DFT results

We ran SevenNet-0 (machine-learned potential) on CsCl-type MnRh(110) surface (6.3 Å film) and found that its surface energy γ is 1.6 J/m^2. We ran PBEsol on a neutral carbon-site vacancy (VC) (next to 3 Ta and 3 Zr) in ZrTa2C3 (P-3m1) (24-atom cell) and found that its N(E) within ~0.4 eV of EF is 0.310 states/eV per atom.